Simulation summary

compound & space group & functional & minimum magnesium–platinum bond distance d_min [Å] & minimum magnesium–zinc bond distance d_min [Å] & Mg–Mg nearest-neighbor distance [Å] \\
\hline
intermetallic Mg6PtZn & I4/mmm & r2SCAN & 2.76 & 2.76 & 3.02 \\